With r2SCAN, we obtain for Y3PdAg2 (space group P-3m1) a cell volume per atom of 23.0 Å3/atom.
Calculations on cubic cesium sodium lanthanum bromide with SevenNet-l3i5+D3(BJ) (machine-learned potential) yield a cell volume per atom of 38.4 Å3/atom.
Calculations on Ca2GeS4 (space group Fddd) with HSE06 yield a cell volume per atom of 25.1 Å3/atom.
Calculations on ordered Cs$_{0.625}$Na$_{0.375}$Te (space group Cm) with PBEsol (remark: doubtful: the cells may differ in a second way, such as a distortion that only some of them made, so their differences needn't come from the stated change) yield a cell volume per atom of 40.0 Å3/atom.
Calculations on Co3Ni2 (space group R-3m) with MACE-MPA-0 (machine-learned potential) yield a cell volume per atom of 10.9 Å3/atom.
Calculations on Tl3Al3Se4Te2 (space group Cm) with r2SCAN+D3(BJ) yield a cell volume per atom of 30.0 Å3/atom.
With r2SCAN, we obtain for Cs2 S1 Se1 Te1 (space group Cc) a cell volume per atom of 41.4 Å3/atom.
Calculations on ordered NiBr$_{1.25}$Cl$_{0.75}$ (space group P1) with r2SCAN+rVV10 yield a cell volume per atom of 22.4 Å3/atom.
With r2SCAN, we obtain for Nb3VN4 (space group P3m1) a cell volume per atom of 12.5 Å3/atom.
With r2SCAN+SOC, we obtain for TaCu$_2$ intermetallic (space group P6/mmm) a cell volume per atom of 13.5 Å3/atom.
Calculations on CaSnGe3O9 (space group C2) with rigid-ion Morse (force field) yield a cell volume per atom of 13.6 Å3/atom.
Calculations on SnGeSi5C (space group I-4) with PET-MAD-S 1.6 (machine-learned potential) yield a cell volume per atom of 18.6 Å3/atom.
Calculations on In$_3$GaPAs$_3$ (space group P3m1) with PET-OMAD-S (machine-learned potential) yield a cell volume per atom of 26.2 Å3/atom.
With r2SCAN+D3(BJ), we obtain for CaMgP$_2$Te$_3$Se$_3$ (space group P1) a cell volume per atom of 28.5 Å3/atom.
With r2SCAN, we obtain for ordered Ta$_{0.6}$Nb$_{0.4}$W (space group P2/m) a cell volume per atom of 16.8 Å3/atom.
Calculations on CaNi$_4$Sb$_2$ (calcium nickel antimonide) (space group P4$_2$/mnm) with r2SCAN yield a cell volume per atom of 16.3 Å3/atom.
With SOGGA, we obtain for Zr2SiGeO8 (space group I-4m2) a cell volume per atom of 11.3 Å3/atom.
With r2SCAN, we obtain for SrSeV2O8 (space group C2/m) a cell volume per atom of 14.6 Å3/atom.
Calculations on Ru$_6$Co$_6$CuNi$_3$ intermetallic (space group Fmm2) with PET-OMat-S (machine-learned potential) yield a cell volume per atom of 12.1 Å3/atom.
Calculations on Pd$_2$GeO$_6$ (space group C2/m) with rVV10 yield a cell volume per atom of 11.7 Å3/atom.
Calculations on ZrTi$_6$Sb$_6$ (zirconium titanium antimonide) (space group P6/mmm) with PBEsol yield a cell volume per atom of 19.3 Å3/atom.
With r2SCAN, we obtain for ScNiGe (scandium nickel germanide) (space group Pnma) a cell volume per atom of 15.4 Å3/atom.
Calculations on GdBiSO$_2$ (space group Cm) with MACE-MPA-0 (machine-learned potential) yield a cell volume per atom of 20.9 Å3/atom.
Calculations on In2PAs (space group P4/mmm) with PET-OMAD-S (machine-learned potential) yield a cell volume per atom of 21.5 Å3/atom.